| Compound | Symmetry | System | Method | Remark | Result |
|---|---|---|---|---|---|
| pristine Rh(111) | - | surface Rh atom (bonded to 9 Rh, and to Al of the adsorbate; level with the adsorbate-free surface's top heavy atom) beside the adsorbed product of the step AlMe3 → AlMe2* + Me*, coverage 1.01 per nm² | r²SCAN+rVV10 | the product may have lower forms | shortest bond length Rh-Rh 2.63 Å; longest bond length Rh-Rh 2.80 Å; bond length Rh-Al (to the adsorbate) 2.40 Å |
| gaseous InHEt2 | - | name: diethylhydridoindium | binary-encounter-Bethe (BEB) theory on G0W0 levels//ωB97X-D3(BJ) | not checked against measurements | total electron-impact ionization cross section at 10 eV 0.281 Å²; total electron-impact ionization cross section at 12 eV 0.970 Å²; total electron-impact ionization cross section at 15 eV 2.89 Å²; total electron-impact ionization cross section at 20 eV 6.88 Å²; total electron-impact ionization cross section at 30 eV 12.4 Å²; total electron-impact ionization cross section at 50 eV 16.8 Å² |
| bare Al(111) | - | band of the Al-Mo stretch of Mo bonded to four Al and four Cl (mixed with the motion of the slab's own bonds; Al-Cl stretch of Cl bonded to Al and Mo; one mode per cell) at the reacting site after the step MoCl5 → MoCl4* + Cl*, 1.1 nm² cell | rev-vdW-DF2 | such values missed their lab check in r2SCAN+rVV10; the product may have lower forms | harmonic wavenumber 331 cm-1 |
| CF$_3$CHO* → CF$_3$CO* + H* on Ir(111) already carrying 2.9 × 10¹⁴ I adatoms/cm² | - | 1.03 nm² cell | r²SCAN+rVV10//rev-vdW-DF2 | the same calculation in rev-vdW-DF2 missed its lab check on clean surfaces' barriers; only an estimate, as no saddle converged; the clean surface's value is doubtful | energy of the transition state less that on the clean surface, both relative to the gas -0.19 eV |
| 12.5 cat.% Al + 6.25 cat.% Si co-doped tetragonal HfO$_2$ (P42/nmc) with compensating O vacancies on 3.12% of O sites | - | stress-free, one quasi-random Hf26Al4Si2O62 cell | r²SCAN+rVV10 | the tetragonal cell is distorted, and is tetragonal only on average | mean bond length of Al 1.843 Å |
| (110) ZnF$_2$ with one additional ZnF$_2$ unit | - | reaction Zn* + F* + Si(CH3)3(OCH3)(g) → Zn(OCH3)* + SiF(CH3)3(g) at the added Zn atom (originally bonded to 5 F), 1.65 nm² cell | ωB97M-V//r²SCAN+rVV10 | not checked against measurements | reaction energy of the ligand's uptake -0.44 eV |
| interstitial O at the Σ3 (112)[1-10] symmetric tilt grain boundary in L12 Al3Sc | - | one solute atom per 1.64 nm² | PBEsol | not checked against measurements; the cut leaves faces that lie above the crystal's plain ones | Rice-Wang change in the work of separation per solute atom (negative if embrittling) (solute left where the cleavage finds it) -0.47 eV |
| hexagonal La2O3 | P-3m1 | Bi on La's site, net spin 1 μB at charge +1 and 0 μB at charge 0 | r²SCAN | one charge is never the lowest (negative U); the host also self-traps holes; from an extrapolated curve; such barriers missed their lab check, and real ones can be far lower | classical capture barrier from the configuration-coordinate curves (hole capture at charge 0) 0.03 eV; Marcus capture barrier (hole capture at charge 0) 0.04 eV |
| layered hexagonal (held flat) Al0.75Sc0.25N with Zr on 6.25% of the cation sites and compensating vacancies on 2.08% of the cation sites | - | clamped to the wurtzite phase's (0001) plane at +3% biaxial strain, one quasi-random Al32Sc12Zr3N48 cell | LDA | not checked against measurements | lattice constant a 3.358 Å; lattice constant c 4.305 Å |
| monoclinic ZrO$_2$ | - | F$_{\mathrm{O}}$-Si$_{\mathrm{Zr}}$ associate, charge 0, spin 1/2, on the O site with 4 Zr at a mean 2.21 Å, about C1 symmetry, nucleus: Si with 3 O at 1.66 to 1.68 Å, part of the defect and with the most spin | PBEsol on HSE06 geometries | this charge is never the stable one; the isotropic part lacks core polarization | isotropic ²⁹Si hyperfine coupling a -1465 MHz; axial ²⁹Si hyperfine coupling b (A∥ = a + 2b) -54.7 MHz |
| NbSi$_2$ | P6$_2$22 | vacancy-mediated Al diffusion, on Si's site, paired with a vacancy of Si | r²SCAN | - | Bader charge of Al (in the lowest state) 1.24 e; magnetic moment of Al (in the lowest state) 0 μB; relaxation volume (in the lowest state) 1.8 Å³; shortest Al-Si distance (in the lowest state) 2.52 Å; shortest Al-Nb distance (in the lowest state) 2.69 Å |
| cleavage of the Si-N bond in Si(NH$_2$)F$_2$-N(SiH$_3$)$_2$ (Si3N4 cluster model) by aqueous HF in the presence of H$_3$PO$_4$ | - | 3 further explicit waters, etchant at 1 mol/L, its parts already together, associative path | PBE0-D3(BJ)/SMD//B3LYP-D4 | this method missed its lab check; in ωB97M-V/SMD it lies below a neighboring minimum, so is no barrier from that side | Gibbs energy of the third transition state relative to the separated reactants (2 H transfers, 25 °C) -43.7 kJ/mol |
| gas-phase reaction MoCp2 + Si(OH)(CH3)(OSiH3)2 → MoH(OSi(CH3)(OSiH3)2)Cp2 | - | second reactant: a molecular model of a silanol beside a methyl; surface modeled: a low-k organosilicate | PBE0-D3(BJ)//ωB97X-D3(BJ) | not checked against measurements | activation enthalpy at 298 K (from separated reactants, triplet path) 75.5 kJ/mol |
| gaseous InMe(OtBu) | - | name: (tert-butoxo)(methyl)indium | binary-encounter-Bethe (BEB) theory on Hartree-Fock orbitals with an ωB97M-V threshold | this method missed its lab check | peak total electron-impact ionization cross section 19.2 Å² |
| cubic SiC (3C, F-43m) with 6.25% of the silicon atoms replaced by magnesium (3.0×10²¹ cm⁻³) | - | periodic array of neutral dopants, at the undoped r2SCAN lattice, no spin-orbit coupling | LAK on r²SCAN geometries | not checked against measurements | computed band gap of the undoped host 2.134 eV |
| W on Si's site near the interface of SiO2 on Si3N4 | - | 1.2 Å into the amorphous SiO2 from interface 2, at a site bonded to 1 N + 3 O | HSE06 | one site in one model; includes a wider rearrangement of the stack; this method missed its lab check | effective correlation energy U (charge 0) 1.75 eV |
| oxygen interstitial (O_i) in amorphous In-Zn oxide with In:Zn = 2:1 | - | - | DD-PBE0 | a learned potential made the glass; not checked against measurements, and a related check on crystals missed | standard deviation over sites of the transition level (0/-2) 0.18 eV |
| gaseous IrCl(CO)2 | - | name: dicarbonylchloroiridium | G0W0@ωB97X-D3(BJ)//ωB97X-D3(BJ) | not checked against measurements | binding energy of occupied level 1 (counted from the highest, with levels of like energy grouped) 9.5 eV; binding energy of occupied level 2 (counted from the highest, with levels of like energy grouped) 10.1 eV; binding energy of occupied level 3 (counted from the highest, with levels of like energy grouped) 10.5 eV; binding energy of occupied level 4 (counted from the highest, with levels of like energy grouped) 11.0 eV; binding energy of occupied level 5 (counted from the highest, with levels of like energy grouped) 11.9 eV; binding energy of occupied level 6 (counted from the highest, with levels of like energy grouped) 12.4 eV |
| short-circuited TaC(111)/ZnO(0001)/TaC(111) capacitor with a wurtzite film and C-terminated electrodes | - | 8 cation planes thick, rock-salt TaC strained to fit the film, abrupt single-domain model | r²SCAN+rVV10 | not checked against measurements; carriers spilled into the film in r2SCAN+rVV10, so barriers and fields reflect a pinned band edge, not the interface | out-of-plane zero-field polarization of the structure in the film's middle (counted from the layered hexagonal structure) 90.1 μC/cm²; electric displacement field in the film's middle 94.6 μC/cm² |
| 4H-SiC | - | Ag$_{\mathrm{Si}}$, 4H polytype, charge +1, spin 1, on the hexagonal site of Si, about C1 symmetry, nucleus: C with 4 Si at 1.88 to 1.89 Å, 2.9 Å from the atom with the most spin, mean of 2 alike | HSE06 | - | principal ¹³C hyperfine value (smallest in size) 4.40 MHz; principal ¹³C hyperfine value (middle in size) 4.52 MHz; principal ¹³C hyperfine value (largest in size) 10.8 MHz; core-polarization part of the isotropic ¹³C hyperfine coupling -2.13 MHz |
| reaction Ru(PhEt)(chd)* → Ru(chd)* + PhEt* on Ru(10-15) precovered with 11.8 H per nm² | - | 1.69 nm² cell, PhEt: ethylbenzene, chd: 1,3-cyclohexadiene | harmonic transition-state theory on RPBE//rev-vdW-DF2 | an adsorbate's ring lies on the surface, and has nearly left its metal; the barrier may be too high, as the path starts above the reactants' lowest state; may be too fast, as any rise to the separated fragments isn't counted | log10 of the forward rate constant in s⁻¹ (200 °C) 9.2; log10 of the forward rate constant in s⁻¹ (300 °C) 9.9; log10 of the forward rate constant in s⁻¹ (400 °C) 10.4 |
| a-In–Ga–Zn–O with cation ratio In:Ga:Zn = 1:4:1 | - | In atom (bonded to 5 O; 3.48 Å from the defect) at interstitial H (charge -1; as a hydroxyl; nearest metals Zn at 2.3 Å, Ga at 2.3 Å, In at 2.5 Å, Ga at 2.8 Å and Ga at 3.0 Å) | r²SCAN | such values missed their lab check, which had only other elements; a learned potential made the glass; metals trap two of the electrons, and in HSE06 such forms are almost never as stable as charge +1; the sign means little, as η is near 1 | quadrupole coupling C_Q of ¹¹⁵In -125 MHz; field-gradient asymmetry η 0.90 |
| hydroxylated monoclinic HfO2(001), with 7.6 bridging OH per nm² | - | Hf atom (in C7H12HfNO; bonded to O, N and 5 C, and to 3 O of the surface) of the adsorbed product of the step O-Hf(C5H5)(NMe2)2* + H2O → O-Hf(C5H5)(NMe2)(OH)* + HNMe2 (earlier: HfCp(NMe2)3 binds at O-H and loses NMe2 as HNMe2), coverage 0.95 per nm² | r²SCAN+rVV10 | the product may have lower forms | height above the adsorbate-free surface's top heavy atom 1.1 Å |
| anatase TiO2 with 4 Zn for Ti and 8 Ta for Ti in 12 formula units | - | lowest arrangement found, stress-free, space group P-1 | r²SCAN+rVV10 | not checked against measurements | mean bond length of Ta 1.970 Å; effective coordination number of Ta 5.7; mean bond length of Zn 2.067 Å; effective coordination number of Zn 5.3 |
| HfF$_4$(100) | - | ligand transfer F* + AlCl3 → Cl* + AlFCl2, which hands Cl to a top Hf atom (originally bonded to 6 F), 1.52 nm² cell | transition-state theory on r²SCAN+rVV10 | this method missed its lab check on barriers; the products lie above the transition state | log10 of the rate constant of crossing the barrier in s⁻¹ (from the adsorbed state, 150 °C) 8.1; log10 of the rate constant of crossing the barrier in s⁻¹ (from the adsorbed state, 250 °C) 8.8; log10 of the rate constant of crossing the barrier in s⁻¹ (from the adsorbed state, 350 °C) 9.3 |
| isolated slab with 6 metal-atom layers built from bulk P21/c Hf$_{0.5}$Zr$_{0.5}$O$_2$ in the (001) orientation | - | Hf and Zr in alternate planes, 2×1 cell, bare, doped with 1 N for O and 1 F for O per 53 Å² cell, dopants in the second cation layer at the face with the lower vacuum level before doping | r²SCAN+rVV10 | not checked against measurements; the k-mesh can miss a band edge | ionisation energy (face with the higher vacuum level before doping) 8.02 eV; ionisation energy (face with the lower vacuum level before doping) 7.14 eV; electron affinity (face with the higher vacuum level before doping) 4.10 eV; electron affinity (face with the lower vacuum level before doping) 3.22 eV; computed band gap (counting any surface states) 3.9 eV |
| amorphous HfO2 and amorphous SiO2 between TiN(001) electrodes with 1.7 more O per nm² | - | interstitial H (3.2 Å into the electrode from the electrode's outer plane against the amorphous HfO2; nearest its centre are H at 0.0 Å, Ti at 1.8 Å and Ti at 1.8 Å) in a stack | PBEsol on r²SCAN geometries | atoms' shifts narrowly missed their lab check; one small model of the interface; the stack has a lower, rebuilt form | initial-state Ti 2p binding-energy shift caused by the defect (mean over 2 atoms 3.5 Å from the defect's centre) 0.04 eV |
| indium gallium oxide (amorphous, 1 In per 5 Ga) | - | O atom (neighbours Ga at 1.87 Å (which has 4 O), Ga at 1.90 Å (5 O), Ga at 2.15 Å (3 O); 3.08 Å from the defect) at an O vacancy holding one H (charge -1; as H on metal; the missing O was bonded to 3 Ga; nearest metals Ga at 1.8 Å, Ga at 1.8 Å, Ga at 2.0 Å, Ga at 3.3 Å and Ga at 3.6 Å) | r²SCAN ΔSCF | not checked against measurements; a learned potential made the glass; metals trap two of the electrons, and in HSE06 such forms are almost never as stable as charge +1; without the cell's charged background, about 0.2 eV higher per unit of positive charge | core-level O 1s binding-energy shift (relative to its element's mean in the defect-free film) -0.13 eV |
| gas-phase dissociative ionization e⁻ + CrO2(OH)(OtBu) → CrO2(OtBu) + OH⁺ + 2 e⁻ | - | - | r²SCAN-D4//ωB97X-D3(BJ) | not checked against measurements; the double hybrid and the other functionals disagree | thermochemical threshold energy at 0 K 16.79 eV |
| F-43m InP host with calcium incorporated at 3.12% of the indium lattice positions (6.1×10²⁰ cm⁻³) | - | periodic array of neutral dopants, at the undoped r2SCAN+rVV10 lattice, no spin-orbit coupling | TASK on r²SCAN geometries | not checked against measurements | dopant scattering potential for holes (rms matrix element times cell volume, between states 0.53 Å⁻¹ apart and 0.23 eV from the band edge) 51 eV Å³ |
| pristine p(2×2)-reconstructed Ge(100) with buckled dimers | - | surface Ge atom (bonded to 3 Ge, and to Ru of the adsorbate; 0.3 Å below the adsorbate-free surface's top heavy atom) beside intact adsorbed RuCp2, coverage 0.78 per nm² | r²SCAN+rVV10 | partly dissociated, with a bond stretched by over 18% | shortest bond length Ge-Ge 2.44 Å; longest bond length Ge-Ge 2.47 Å; bond length Ge-Ru (to the adsorbate) 2.51 Å |
| gas-phase ligand exchange Hf(N(CH3)2)3Cp + AlCl3 → Hf(N(CH3)2)3Cl + AlCpCl2 | - | - | transition-state theory with Eckart tunneling on ωB97M-V//ωB97X-D3(BJ) | not checked against measurements; overstated, as the saddle lies below the reactants; the pair may be trapped as a complex | log10 of the reaction probability per collision (100 °C, high-pressure limit) -1.4; log10 of the reaction probability per collision (200 °C, high-pressure limit) -1.4; log10 of the reaction probability per collision (300 °C, high-pressure limit) -2.4; log10 of the reaction probability per collision (400 °C, high-pressure limit) -3.1 |